| Formula | System | Theory | Remark | Result |
|---|---|---|---|---|
| free-standing (111) slab of monoclinic (P21/c) HfO2 with 5 cation layers | H2O uptake: 3 per 49 Å² per face | one-shot HSE06 on r2SCAN+rVV10 orbitals and geometries | the same calculation in r2SCAN+rVV10 missed its lab check | E_surf (mean of both faces, relative to the crystal and free H2O at 0 K) 0.10 J/m²; binding energy per adsorbed H2O relative to the pristine film (negative for favorable binding) -1.270 eV |
| free-standing (100) slab of polar orthorhombic (Pca21) ZrO2 with 6 cation layers | polar axis along c, under +3% biaxial strain, clean surfaces | r2SCAN on r2SCAN+rVV10 geometries | not checked against measurements; it may have no barrier to the lower form; only metastable | E_surf (mean of both faces, relative to the equally strained crystal) 1.64 J/m²; energy above the unstrained bulk P21/c phase 585.6 meV per cation; magnitude of the vacuum-level step across the film 0.16 eV |